In1 N1 Sr1 [P4/nmm] by revTPSS → density of states N(E) averaged over approximately E_F ± 0.2 eV 0.171 states/eV per atom